Simulation summary

With G0W0 with spin-orbit coupling, we obtain for monoclinic HgCaCl$_{4}$ (space group #14) a calculated E$_{g}$ of 4.2 eV. With DFT (r2SCAN), we obtain for orthorhombic TcZr$_{2}$ScGe$_{2}$ (space group #71) a ρ of 7.17 g/cm3, a cohesive energy of the solid of 5.71 eV atom⁻¹ and a DOS at the Fermi level of 0.488 per eV per atom. Calculations on cubic Be$_{2}$IrNi (space group #225) with DFT (r2SCAN) yield a spin polarization of the current (negative for minority spin) of 0.0 %, a minimum directional plasma frequency of 7.17 eV, a highest Drude plasma frequency along any direction of 7.17 eV, a ρλ of 8.9 10⁻¹⁶ Ω m², a ρλ along the best axis of 8.9 10⁻¹⁶ Ω m² and a resistivity–mean free path product along the least favorable axis of 8.9 10⁻¹⁶ Ω m². With DFT (r2SCAN), we obtain for reidite (zirconium orthosilicate) an ε$_{∞}$ of 4.22, a lowest optic-mode frequency ω$_{opt}$,min of 200 cm⁻¹, a max. Gamma-point phonon frequency (incl. LO/TO splitting) of 1022 cm⁻¹ and a width of the negative-permittivity region between 770 and 1250 cm⁻¹ of 57 cm⁻¹. Experimentally, ZrSiO4 (phase not stated) has an electronic permittivity of 3.8 (from refractive index squared). Calculations on rhombohedral Pm$_{2}$GeBr$_{2}$ (space group #166) with hybrid DFT (HSE06) (remark: 4f levels left out) yield a calculated E$_{g}$^dir of 0.72 eV. With DFT (r2SCAN), we obtain for YbIrH3 (space group Pm-3m) a formation energy of -0.6 eV atom⁻¹. With DFT (r2SCAN), we obtain for elpasolite InKCs$_{2}$F$_{6}$ (space group #225) a mean atomic volume of 20 Å³ per atom. With r2SCAN, from the optical spectrum, we obtain for Chevrel-phase lead molybdenum sulfide (wavelength: 555, thickness: 200) an intraband plasma frequency of 1.30 eV. Calculations on cubic Th$_{3}$LaC$_{3}$N (space group #221) with anisotropic Eliashberg theory in PBEsol yield an anisotropic Eliashberg T$_{c}$ of 3.3 K. Calculations on monoclinic HAsO$_{2}$ (metaarsenous acid) (space group #7) with hybrid DFT (HSE06) yield a calculated E$_{g}$^dir of 5.81 eV. Calculations on cubic TlK$_{3}$F$_{4}$ (space group #221) with hybrid DFT (HSE06) yield a ρ of 4.07 g/cm3. With hybrid DFT (HSE06), we obtain for barite-type lead(II) sulfate a calculated E$_{g}$^dir of 5.86 eV, a calculated energy gap including spin-orbit interaction of 5.08 eV, a ρ of 6.06 g/cm3 and a formation energy with respect to competing phases of 7 meV/atom. Experimentally, PbSO4 (Pnma) has a density of 6.3 g/cm³ (anglesite, approximate value). Calculations on LuNiP (space group I41md) with DFT (r2SCAN) yield a mean atomic volume of 16 Å³ per atom. Calculations on orthorhombic KRbS (space group #62) with r2SCAN+rVV10 yield a formation energy of -1.3 eV atom⁻¹. With r2SCAN+D4, we obtain for orthorhombic GeF$_{2}$ (germanium difluoride) (space group #62) a ρ of 3.88 g/cm3 and a formation energy with respect to competing phases of 16 meV/atom. In the lab, GeF2 (orthorhombic, P212121) shows a density of 3.64 g/cm³ (298 K). Calculations on orthorhombic Ag$_{2}$CrO$_{4}$ (silver(I) chromate) (space group #62) with the Bethe-Salpeter equation (on r2SCAN's bands) yield a BSE-calculated electron–hole binding energy of the lowest-lying spin-singlet exciton of 0.485 eV, an energy of the first bright exciton relative to the lowest singlet exciton of 0.000 meV, an energy of the first non-dark singlet exciton relative to the lowest singlet of 0.000 meV, a total oscillator strength f$_{tot}$ of the first bright exciton of 0.14 per nm³, an oscillator strength f of the lowest-energy bright exciton, maximized over light polarization of 0.4 per nm³ and a singlet–triplet exchange splitting of the lowest exciton of 104.8 meV. With DFT (r2SCAN), we obtain for tetragonal Al$_{2}$IrMg (space group #136) a magnetic moment per atom of 0.0 μB/atom. With HSE06 with spin-orbit coupling, we obtain for Zn2Sn2SbP3 (space group Pmm2) a HSE06 Rashba coefficient α$_{R}$ at the VBM of 0.08 eV Å, an overall single-axis fraction of the CBM spin texture (HSE06) of 90 %, a HSE06 lowest direct band gap minus fundamental band gap, both including spin–orbit coupling of 0.17 eV, an overall single-axis fraction of the VBM spin texture (HSE06) of 65 % and a valley splitting at the valence band maximum (HSE06) of 0.000 meV. With r2SCAN+rVV10, we obtain for orthorhombic VO(OH)$_{2}$ (vanadyl hydroxide) (space group #26) a maximum local moment m$_{max}$ of 0.69 μ_B, a saturation magnetisation μ_0M_s of 0.00 T and an energy of the lowest non-ferromagnetic order relative to the ferromagnetic state of -10 meV per magnetic atom. With phonons alone in r2SCAN, at 300 K, we obtain for NiAs-type cobalt monoantimonide a mean free path of conduction electrons at 300 K with the r2SCAN meta-GGA of 9.5 nm. With r2SCAN+rVV10, we obtain for tetragonal PdMg$_{2}$ (space group #139) a ρ of 4.89 g/cm3, a formation energy with respect to competing phases of 12 meV/atom, a cohesive energy of the solid of 3.18 eV atom⁻¹ and a DOS at the Fermi level of 0.33 per eV per atom. With r2SCAN+D4, we obtain for monoclinic HfPtSe$_{2}$S$_{2}$ (space group #10) a mean atomic volume of 23 Å³ per atom. Calculations on SrB2S4 (space group Cc) with DFT (LDA) yield a magnetic moment per atom of 0.0 μB/atom. Calculations on Pb2O(CO3) (space group P212121) with DFT (r2SCAN) yield a ρ of 7.23 g/cm3, a formation energy with respect to competing phases of -17 meV/atom and a cohesive energy of the solid of 4.96 eV atom⁻¹.